Calculated properties

crystal & space group & case & method & remark & result \\
\hline
monoclinic gallium sesquioxide & - & Ti$_\text{Ga}$ center, at the Ga site with 6 O neighbors (average distance 2.00 Å), spin moment 0 μB in the +1 charge state and 1 μB in the 0 charge state & HSE06 & - & ΔQ (+1/0) 1.56 amu^½ Å; maximum atomic displacement between charge states +1 and 0 0.12 Å \\
hafnium zirconate & #7 & Va$_\text{O}$–Si$_\text{Hf}$ complex, O site, 2 Hf + 2 Zr neighbours at a mean 2.19 Å, net moment 1 μB at charge +1 and 0 μB at charge 0, metastable form at charge 0 & r2SCAN & one charge is never the lowest (negative U) & ΔQ (+1/0) 2.17 amu^½ Å; maximum atomic displacement between charge states +1 and 0 0.10 Å \\
rutile SnO2 & P42/mnm & Bi on Sn's site, net spin 1 μB at charge 0 and 0 μB at charge -1 & HSE06 & - & ΔQ (0/-1) 1.29 amu^½ Å; maximum atomic displacement between charge states 0 and -1 0.09 Å \\
carbon & #227 & C$_\text{i}$ center, spin-polarized, total moment 1 μB at charge state -1 and 0 μB at charge state -2, not the lowest-energy structure but a metastable one at charge state -1 & r2SCAN & one charge would lose its carrier to a band & ΔQ (-1/-2) 0.29 amu^½ Å; maximum atomic displacement between charge states -1 and -2 0.04 Å \\